DFT results

PBEsol ΔSCF on r2SCAN geometries run on 2H-WSe₂ (space group P6₃/mmc), V(Se)-N(Se) pair, 2H polytype, at the measured lattice, charge -1, atom: Se with 3 W at 2.49 to 2.52 Å, 3.5 Å from the defect (remark: such values missed their lab check, which had only other elements; the ground state's spin is unsure) finished: Se 3d core-level shift relative to the perfect crystal = -0.46 eV
PBEsol ΔSCF on r2SCAN geometries run on diamond cubic Si, Se(Si)-As(Si) pair, charge +1, atom: Se with 3 Si at 2.39 Å, part of the defect (remark: such values missed their lab check, which had only other elements; one k-point can split like atoms by about 0.3 eV; less sure, as charge may have moved towards the hole) finished: Se 3d core-level binding energy shift relative to substitutional Se on the Si site in charge state 0 = 0.03 eV
PBEsol ΔSCF on HSE06+D3(BJ) geometries run on a-HfO₂ on monolayer WSe₂, Se atom (bonded to 3 W at 2.50 to 2.55 Å; 3.1 Å from the defect's centre; 1.7 Å into the monolayer WSe2 from the interface) at a Se vacancy (charge -1; spin moment 1 μB; 1.6 Å into the monolayer WSe2 from the interface) in a stack (remark: atoms' shifts narrowly missed their lab check; one small model of the interface; the mean of any spin-split line) finished: core-level Se 3d binding-energy shift (relative to the mean line inside the monolayer WSe2 without the defect) = -0.32 eV